Calculated properties

In2Te in P-3m1 | r2SCAN+rVV10, from the optical spectrum | conduction-electron plasma energy: 3.40 eV
SrBiI in P4/nmm, wavelength: 633, thickness: 10 | PBE, from the optical spectrum | conduction-electron plasma energy: 4.96 eV
Li₂PtSi in P4/nmm | r2SCAN, from the optical spectrum | conduction-electron plasma energy: 5.68 eV
Ca2ZnGa3 in P6/mmm | r2SCAN, from the optical spectrum | conduction-electron plasma energy: 5.13 eV
Mg₂ZnGa₂ in P4/mbm | r2SCAN, from the optical spectrum | conduction-electron plasma energy: 7.13 eV
NaPtB in P6̄m2, wavelength: 633, thickness: 10 | PBEsol, from the optical spectrum | conduction-electron plasma energy: 6.72 eV
CsRbI₃ in Cm | r2SCAN+rVV10, from the optical spectrum | conduction-electron plasma energy: 2.98 eV
LiGe in I4₁/amd | r2SCAN, from the optical spectrum | conduction-electron plasma energy: 6.75 eV